Computed values

chalcopyrite ZnSiSb2, (100) in-plane biaxial strain of +1% | r²SCAN | volume: 27.8 Å³ per atom
InGa5P4As2 (space group P3m1), on the lattice of InAl5P4As2 | GFN1-xTB (tight binding) | lowest optical phonon at the zone centre (negative if imaginary): 25.66 cm⁻¹